Within an optimally tuned hybrid (PBE-based, with a spin-orbit correction), SrY2Se4 in #10 is found to have a calculated difference between the minimum direct gap and the fundamental gap with the optimally tuned hybrid functional of 0.00 eV.
LaRh3B2 in #191 was studied in r2SCAN meta-GGA, where its formation enthalpy equals -0.72 eV atom⁻¹.
Within r2SCAN meta-GGA, Na3Fe4O8 in #12 is found to have a density ρ of 4.21 g/cc and a cohesive energy of 4.65 eV atom⁻¹.
When PdS (P42/m) is measured, the density is 6.6 g/cm³ (298 K) and the cohesive energy is 724 kJ/mol (heats of formation). vysotskite (PdS) in P42/m was studied in r2SCAN+rVV10, where its density ρ equals 6.69 g/cc, its ΔE vs. competing phases equals -128 meV/atom and its cohesive energy equals 4.23 eV atom⁻¹.
Within r2SCAN meta-GGA, calcium disulfate (CaS2O7) in #4 is found to have a density ρ of 2.14 g/cc, a ΔE vs. competing phases of -3 meV/atom and a cohesive energy of 4.71 eV atom⁻¹.
Within r2SCAN+rVV10, HfTeSe in #156 is found to have a density ρ of 7.59 g/cc and a ΔE vs. competing phases of 8 meV/atom.
ordered Ta1.5Nb0.5Te in #51 was studied in r2SCAN+rVV10, where its cell volume per atom equals 21.5 Å3/atom.
KCu3RuSe4 in #3 was studied in r2SCAN meta-GGA, where its density ρ equals 4.90 g/cc, its ΔE vs. competing phases equals 167 meV/atom, its cohesive energy equals 3.58 eV atom⁻¹ and its D(EF) equals 0.29 per eV per atom.
OsReO6 in #123 was studied in r2SCAN meta-GGA, where its magnetic moment equals 0.00 μB/atom.
CsSbF6 in R-3m was studied in DFT (PBE), where its formation enthalpy equals -2.57 eV atom⁻¹.
Within r2SCAN+rVV10, Sr2CoN2 in #139 is found to have a calculated electronic band gap of 0.66 eV.
Within r2SCAN meta-GGA, HfIrSi in #62 (no spin) is found to have a formation enthalpy of -1.16 eV atom⁻¹.